- VNi in P2/m: hybrid DFT (HSE06) calculated E_gap 0.00 eV
- rhombohedral CoGaF6 in R-3: DFT (r2SCAN) net magnetic moment μ 0.50 Bohr magnetons per atom
- cubic ReMoV2 in F-43m, lattice fixed to that of V2MoCr: mBEEF density of states within about 0.2 eV of the Fermi energy 0.454 states/eV per atom, avg. Fermi velocity vF 6.311 10⁵ m/s
- Mg2Pd2Al in Immm, +1% uniaxial strain along [001]: TASK density of states within about 0.2 eV of the Fermi energy 0.338 states/eV per atom
- Cr6O in P-31m: BLYP calculated E_gap 0.00 eV
- CsAg2Bi in Pmmn: DFT (r2SCAN) cell volume per atom 34.6 Å^3/atom
- cubic InTa3B in Pm-3m, lattice fixed to that of Zr3InB: DFT-LDA calculated E_gap 0.00 eV
- tetragonal PtMnZr in P4/nmm: r²SCAN+SOC (remark: not the ground state) net magnetic moment μ 1.52 Bohr magnetons per atom
- Mg2CdHgZn2Te6 in P2, -2.4% biaxial strain in the (001) plane: TPSSh calculated lowest direct bandgap 1.116 eV
- trigonal AlIn5P5As in P3m1: rSCAN (remark: doubtful: it includes the strain energy of another functional's geometry) formation energy -0.43 eV per atom
- orthorhombic Zn3Hg2S2Te3 in Imm2, -2% [100] uniaxial strain: DFT (r2SCAN) (remark: without LO-TO splitting) highest optical phonon frequency at Γ 276 cm^-1
- hexagonal KClF2 in P63/mmc: PET-MAD-S 1.6 (machine-learned potential) formation energy -1.81 eV per atom
- PdGaO2 in R-3m: vdW-DF-cx density of states within about 0.4 eV of the Fermi energy 0.186 states/eV per atom
- orthorhombic MgBa2S3 in Immm: hybrid DFT (HSE06) (remark: doubtful: it includes the strain energy of another functional's geometry) formation energy -1.88 eV per atom
- monoclinic LaBa2AsO6 in C2/m: r²SCAN+D3(BJ)-ATM static εr 22.5
- tetragonal FeCu2Cl4 in I-42m: MACE-MPA-0 (machine-learned potential) bulk modulus B 17 GPa
- monoclinic InAcLi2Se3S in Cm: SCAN0 calculated E_gap 3.94 eV
- stannite Cu2CdSnS4 in I-42m: PET-OMAD-S (machine-learned potential) (remark: without LO-TO splitting) highest optical phonon frequency at Γ 335 cm^-1
- AgAu5Zn4 in C2/m: DFT (PBEsol) cell volume per atom 15.7 Å^3/atom
- rhombohedral TiNBr in R-3m, lattice fixed to that of ZrNBr: DFT-LDA frequency of the lowest Γ-point optical mode (negative values denote imaginary frequencies) 84.32 cm^-1
- cubic Zn2ZrY in Fm-3m: DFT (r2SCAN) density of states within about 0.2 eV of the Fermi energy 0.937 states/eV per atom, avg. Fermi velocity vF 2.589 10⁵ m/s, Drude plasma energy ħω_p averaged over directions 3.208 eV, ρ × λ (directional average) 15.26 10⁻¹⁶ Ω m²
- stannite CdCu2SiTe4 in I-42m, (001) in-plane biaxial strain of +1.5%: DFT-LDA cell volume per atom 27.5 Å^3/atom
- trigonal PdLiKF6 in P312: DFT (PBEsol) bulk modulus B 28 GPa
- tetragonal NbAlO4 in I-4m2, I-4m2 starting geometry: r²SCAN+D3(BJ) (remark: without LO-TO splitting) highest optical phonon frequency at Γ 714 cm^-1
- cinnabar-type CdTe in P3121, +0.5% uniaxial strain along [1-100]: DFT (PBEsol) (remark: doubtful: the gap is so narrow that the bands may be crossed or inverted) calculated E_gap 0.09 eV [expt.: unstrained CdTe (phase not stated): band gap 1.5 eV (rounded value)]
- monoclinic Ag2CS3 in P21/m: SevenNet-0 (machine-learned potential) θD from elastic constants 150.7 K
- tetragonal Mg2CaH6 in P4/mmm, (110) in-plane biaxial strain of +1.6%: DFT-LDA (remark: without LO-TO splitting) highest optical phonon frequency at Γ 1684 cm^-1
- tetragonal Y4P3Se in I4/mmm: DFT (PBEsol) density of states within about 0.2 eV of the Fermi energy 0.208 states/eV per atom, arithmetic mean of the Voigt and Reuss shear moduli 62.89 GPa, E_VRH 153.8 GPa, elastic stiffness coefficient c11 227.9 GPa, elastic stiffness coefficient c12 24.88 GPa, elastic stiffness coefficient c13 25.23 GPa
- monoclinic ordered Al2Se0.5S2.5 in Cm: HSE06+D3(BJ) harmonic mean of the directional hole effective masses 0.536 mₑ, arithmetic mean of the Voigt and Reuss shear moduli 30.17 GPa, E_VRH 75.69 GPa, highest zone-center phonon frequency of the computed cell 552.5 cm^-1, excess enthalpy over a mechanical mixture of P3m1 Al2Se3 and P3m1 Al2S3 1.403 meV per atom, VRH Poisson's ratio 0.254
- triclinic Fe2AsPTe2 in P-1: DFT (r2SCAN) (remark: doubtful) me* 1.12 mₑ
- rhombohedral VCaO2 in R-3m: DFT-LDA (remark: not the ground state) density of states within about 0.2 eV of the Fermi energy 0.936 states/eV per atom, avg. Fermi velocity vF 1.725 10⁵ m/s, electron spin polarization in an energy window around EF 56.14 %, maximum atom-resolved spin moment 1.311 Bohr magnetons
- orthorhombic Zr2CaTeO8 in Cmmm, (001) in-plane biaxial strain of +1.5%: DFT (r2SCAN) frequency of the lowest Γ-point optical mode (negative values denote imaginary frequencies) 101.5 cm^-1